Calculated properties

formula, symmetry, system, functional, transition level above valence band (+1/0) [eV], transition level below conduction band (+1/0) [eV], transition level above valence band (0/-1) [eV], transition level below conduction band (0/-1) [eV]
C15H13F, "Cc, #9", "H-site vacancy, site 4a at 0.3 0.29 0.17", HSE, 0.49, 3.73, 3.07, 1.15